* NiV2Se4(010) (C2/m), 6.7 Å film: r2SCAN workfunction 5.1 eV
* ScSbTe(100) (I4/mmm), 8.3 Å film: r²SCAN+D3(BJ) (remark: doubtful: the cell isn't fully relaxed) γ_surf 0.7 J m-2
* TiNb, thin film exposing the (110) face, about 10 Å thick, with Ga for the outermost Nb: LDA DOS within ~0.2 eV of EF 1.223 states/eV per atom
* TaMoRuCo2Rh3 (Pm): HSE06 cell volume per atom 13 Å3/atom
* HfMn4In (F-43m), neutral In_Hf, 24-atom cell: PBEsol (remark: doubtful) total magnetization of the cell 12.79 μ_B
* ZrAu6Ag (C2/m), neutral V_Ag, 32-atom cell: r2SCAN DOS within ~0.4 eV of EF 0.402 states/eV per atom
* Sr2Cu3O5 (Cmmm), Ag_Cu (site 1 of 2), 1 in 12: PBEsol DOS within ~0.4 eV of EF 0.266 states/eV per atom
* Ti3CuGa3(001) (C2/m), 13.4 Å film: HSE06 DOS within ~0.2 eV of EF 0.475 states/eV per atom
* ruthenium monoboride (RuB) (P63/mmc): HSE06 DOS within ~0.2 eV of EF 0.192 states/eV per atom, Fermi velocity averaged over the Fermi surface 8.785 10⁵ m/s
* Pt3S2Se2Te2(001) (C2/m), 17.4 Å film: HSE06 calculated band gap 0.0 eV
* TiIrZn2(110) (F-43m), 12.9 Å film: r2SCAN (remark: doubtful: the cells may differ in a second way, such as a distortion that only some of them made, so their differences needn't come from the stated change) DOS within ~0.2 eV of EF 0.575 states/eV per atom
* Ga4Al2N5P (Cm), neutral V_Ga (site 3 of 4), 36-atom cell: r²SCAN0 (remark: doubtful) calculated largest energy gap near the Fermi level 0.758 eV, total magnetization of the cell 0.500 μ_B, maximum local spin moment 0.587 μ_B
* indium antimonide (InSb), thin film exposing the (110) face, about 8 Å thick, with N for the outermost Sb: HSE06 calculated band gap 0.0 eV
* half-Heusler YbPtBi: r2SCAN unit-cell parameter a 6.709 Å; vs experimental value: a = 6.591 Å (half-Heusler, single crystal)
* Mg4Au5Al (P4/mmm), neutral B_i, 40-atom cell: BEEF-vdW DOS within ~0.4 eV of EF 0.267 states/eV per atom
* CaCo4P2 (P42/mnm), neutral V_P, 28-atom cell: PBEsol DOS within ~0.4 eV of EF 1.089 states/eV per atom, spin polarization near EF -4.75 %, total magnetization of the cell 1.95 μ_B, maximum local spin moment 0.299 μ_B